RPBE on rescaled PBEsol geometries predicts that the [011] step on the (100) surface of titanium nitride in Fm-3m (stepped (3 -1 1) surface, terraces 4.5 Å across, non-reconstructed one-layer step, edge termination of second-lowest PBEsol formation energy with chemical potentials halfway between their limits, most undercoordinated atom Ti (3 neighbors), depleted in N by 0.5 atoms per repeat length relative to bulk and terraces) (remark: such dipoles came out smaller than the few measured ones) has a step-induced dipole moment μ per edge repeat (μ > 0 lowers the work function) of -0.178 D.
RPBE//rev-vdW-DF2 predicts that Co(CO)2/Co(0001) (remark: the same calculation in rev-vdW-DF2 missed its lab check) has a reaction energy to form it from solid cobalt and gaseous CH4, H2O and H2 of 3.94 eV.
DFT-r2SCAN gives a Zn atom (neighbours O at 1.91, 1.96, 1.99 and 2.24 Å; nearest metal Ga at 2.90 Å) in InGaZnO4 (amorphous) (undefected host, quenched structure no. 2) (remark: not checked against measurements; a learned potential made the glass) an initial-state ΔBE(Zn 1s) vs. the Zn mean in the defect-free film of -0.10 eV.
r2SCAN ΔSCF gives an Al atom (bonded to 3 O at 1.76 to 1.81 Å and 1 N at 1.87 Å; bonded to the added N; 3.1 Å into the amorphous Al2O3 from the electrode's outer plane) at interstitial N (1.3 Å outside the electrode's outer plane) in a stack of Mo(110)/a-Al2O3/Mo(110) stack with 6.2 extra O atoms per nm² (remark: atoms' shifts narrowly missed their lab check; one small model of the interface; the stack has a lower, rebuilt form; includes a wider rearrangement of the stack; the frozen core made Al's shifts 12% off in test molecules) an Al 2p binding energy shift with respect to the same atom without the defect of -0.86 eV.
ωB97M-V//ωB97X-D3(BJ) gives the gas-phase dissociative electron attachment e⁻ + GeCpMe3 → GeCpMe2⁻ (rearranged) + CH3 (remark: not checked against measurements) an Eth (thermochemical, 0 K) of 1.64 eV.
rev-vdW-DF2 predicts that Sc(acac)3 adsorbed on Al/Sc-terminated Al3Sc(111) (acac: acetylacetonate) (remark: this method missed its lab check on binding energies) has a harmonic Gibbs free energy of adsorption at 10 Pa and 200 °C of -1.17 eV, a harmonic Gibbs free energy of adsorption at 10 Pa and 300 °C of -0.79 eV and a harmonic Gibbs free energy of adsorption at 10 Pa and 400 °C of -0.42 eV.
r2SCAN+rVV10 + harmonic transition-state theory on rescaled rev-vdW-DF2 geometries and vibrations predicts that outward migration of carbon at the Al/Rh-terminated (110) surface of RhAl (1.3 at./nm² of C, subsurface-to-surface migration between the most stable sites, starting depth up to 2.15 Å) (remark: not checked against measurements; a lower route may have been missed) has a log10 k (k in s⁻¹) at 200 °C of 10.1, a log10 k (k in s⁻¹) at 300 °C of 10.6 and a log10 k (k in s⁻¹) at 400 °C of 11.0.
rev-vdW-DF2 predicts that SiH2OC(CF3)(CHC(CF3)(O)) adsorbed on the Rh(211) surface (remark: some starts fell apart, so it may be short-lived) has an O-Si bond length of the adsorbed species of 1.81 Å, a maximum Si-H bond length within the adsorbate of 1.81 Å and a maximum C-F bond length within the adsorbate of 1.37 Å.
CCSD(T)//ωB97X-D3(BJ) predicts that the gas-phase DEA reaction e⁻ + BiH → Bi⁻ + H (remark: not checked against measurements) has an Eth (thermochemical, 0 K) of 1.08 eV.
detailed balance with unit sticking on optB88-vdW//rev-vdW-DF2 gives Hacac adsorbed on Si-terminated IrSi(011) (axes b < a < c) (Hacac: acetylacetone (enol)) (remark: the same calculation in rev-vdW-DF2 missed its lab check on binding energies) a log10 of the rate constant for desorption in s⁻¹ at 200 °C of 1.8, a log10 of the rate constant for desorption in s⁻¹ at 300 °C of 4.8 and a log10 of the rate constant for desorption in s⁻¹ at 400 °C of 6.9.
PBE0-D3(BJ) gives the gas-phase reaction MoHF5 → MoF4 + HF a transition-state imaginary wavenumber (magnitude) of 1017 cm^-1, a RTS(Mo-H) for bond breaking of 1.696 Å, a RTS(Mo-F) for bond breaking of 2.070 Å and a F···H separation in the TS structure for the nascent bond of 1.282 Å.
CCSD(T)//ωB97X-D3(BJ) gives the appearance of Cl⁺ from gaseous HfCl3(NH2) under electron impact (co-products: HfCl2(NH2) + 2 e⁻) (remark: not checked against measurements) an Eth (thermochemical, 0 K) of 18.14 eV.
ωB97M-V//ωB97X-D3(BJ) gives gaseous AlBrI2 (name: bromodiiodoaluminium) an I 5p character of the vertically ionized orbital of 95 %, a Br 4p character of the vertically ionized orbital of 4 % and a r_rms (ionized orbital, vertical ionization) of 2.6 Å.
RPBE predicts that Si on Hf's site paired with one Hf vacancy in Hf2Si in I4/mcm (remark: the same calculation in r2SCAN missed its lab check on diffusion in compounds) has an activation energy for migration along [001] of 1.79 eV, a defect formation energy plus migration barrier along the c axis, stoichiometric crystal at 300 °C of 7.14 eV and a c-direction migration barrier Em (reference: lowest metastable intermediate on the path) of 1.54 eV.
B2GP-PLYP-D3(BJ)//ωB97X-D3(BJ) predicts that the gas-phase dissociative electron attachment e⁻ + MgCp(SH) → Mg(SH) + Cp⁻ (remark: not checked against measurements) has an Eth (thermochemical, 0 K) of 1.74 eV.
DFT-r2SCAN gives an O atom (neighbours Zn at 1.99 Å (which has 4 O), In at 2.05 Å (4 O), In at 2.12 Å (5 O), Zn at 2.12 Å (4 O); 3.0 Å from the defect) at an O vacancy (charge 0; the missing O was bonded to 1 In, 1 Ga and 1 Zn; nearest metals Ga at 1.6 Å, Zn at 1.6 Å, In at 2.0 Å, In at 3.5 Å and Ga at 3.6 Å) in amorphous InGaZnO_x (In/Ga/Zn molar ratio 2/1/2) (remark: not checked against measurements; a learned potential made the glass; with the core hole its sign may differ) an initial-state ΔBE(O 1s) vs. the O mean in the defect-free film of -0.13 eV and an O 1s binding energy shift in the initial-state approximation, relative to the same atom without the defect of 0.14 eV.
transition-state theory on r2SCAN+rVV10 gives the reaction AlMe3 → AlMe2* + Me* (AlMe3 = trimethylaluminium) at a full inhibitor layer of bis(dimethylamino)dimethylsilane (bound by SiMe2(NMe2)2 → SiC6H17N2* + ½ H2; 1.9 per nm²) on bare Ru(0001) (1.57 nm² cell, gas at 10 Pa) (remark: not checked against measurements; from a constrained structure, not a true saddle; the inhibitors move aside, over an unknown barrier; the product can fall back, so it assumes a further step that takes 1 s; the top may be a constrained point on the way into the layer; with estimated vibrations) a log10(r_net / s⁻¹) per site at 150 °C, competing reactions neglected of -0.9, a log10(r_net / s⁻¹) per site at 250 °C, competing reactions neglected of -3.3 and a log10(r_net / s⁻¹) per site at 350 °C, competing reactions neglected of -5.0.
r2SCAN molecular dynamics predicts that the Al knock-on in alumina (corundum structure, PKA coordinated by 6 O, 190-atom supercell at 0 K, recoil direction [1 -0.12 -0.88 -0.05], 38° from the direction to a bonded neighbor, impact parameter 0.8 Å with the Al atom 2.7 Å ahead) has a maximum PKA displacement at a recoil energy of 35.7 eV of 1.88 Å, a maximum PKA displacement at a recoil energy of 42.8 eV of 2.00 Å, a maximum PKA displacement at a recoil energy of 51.4 eV of 2.13 Å, a maximum PKA displacement at a recoil energy of 61.6 eV of 2.28 Å, a maximum PKA displacement at a recoil energy of 74 eV of 2.55 Å and a maximum PKA displacement at a recoil energy of 81 eV of 2.82 Å.
HSE06 on r2SCAN+rVV10 geometries gives a 180° domain wall of (100) orientation in ZrO2 in its polar orthorhombic Pca2_1 structure (wall preserving the tetragonal pattern but offsetting the polar layers by half a cell, Δa/a = 0% and Δb/b = -1.5% at right angles to the polar axis) (remark: not checked against measurements) a theoretical E_gap (of a single domain, on the supercell's k-mesh) of 5.49 eV, a theoretical E_gap (with the walls, on the supercell's k-mesh) of 5.51 eV, a valence-band offset relative to a single domain of 0.02 eV and a CBM relative to the single-domain CBM of 0.05 eV.
HISS predicts that a tantalum atom occupying a hafnium lattice site in hafnium oxide in Pca2_1 (net magnetization 0 μB (q = -3), 1 μB (q = -4)) (remark: such values missed their lab check) has a vertical photoionisation energy for electron release from charge state -4 of 2.03 eV and a photon energy of vertical emission on hole capture at charge -4, if radiative of 4.94 eV.
optB88-vdW//rev-vdW-DF2 predicts that CHOH(ads) → HCO(ads) + H(ads) on Al-terminated Al3Ti(110) (remark: the same calculation in rev-vdW-DF2 missed its lab check) has an activation barrier relative to the adsorbed reactant of 0.56 eV.
LC-ωPBE-D3(BJ)/SMD//B3LYP-D4 gives the aqueous cleavage of the Si-N bond of Si(OSi(OH)3)(OH)2-NHSiH3 (a cluster model of nitride with silica on it) by HF2⁻ (explicit solvation by 3 further H2O, 1 mol dm⁻³ etchant, by an associative mechanism) (remark: this method missed its lab check) a Gibbs free energy change from the separated reactants to the product complex at 25 °C of -33.3 kJ mol⁻¹.
rev-vdW-DF2 gives pseudomorphic W on Re(0001) (remark: the same calculation in r2SCAN+rVV10 missed its lab check on wetting) an incremental formation energy per atom of layer 1 vs. unstrained bulk metal (negative values indicate wetting) of 0.40 eV, an energy cost per atom of growing monolayer 2 from strain-free bulk metal of 0.35 eV, an energy cost per atom of growing monolayer 3 from strain-free bulk metal of 0.42 eV, an excess surface energy of the monolayer-covered substrate over the bare substrate, bulk-metal reference of 0.98 J m⁻² and a per-atom atomization energy of the first adsorbed monolayer, to free atoms and the bare substrate of 8.33 eV.
PBEsol ΔSCF on r2SCAN+rVV10 geometries predicts that a surface N atom (bonded to 3 Si, and to Hf of the adsorbate; 1.7 Å below the adsorbate-free surface's top heavy atom; one of 6 alike) beside the adsorbed product of the step HfCl3* → HfCl2* + Cl* (earlier: HfCl4 dissociates at its bond to Cl) on clean β-Si3N4(0001) slab (surface coverage 0.67 nm⁻²) (remark: its lab check passed, but had no case like this; the surface is metastable, as it has a lower form; the product may have lower forms) has a N 1s BE (vs. E_vac of the adsorbate-free surface, one-point calibration to experiment) of 403.16 eV and a N 1s core-level shift with respect to the substrate line of 0.35 eV.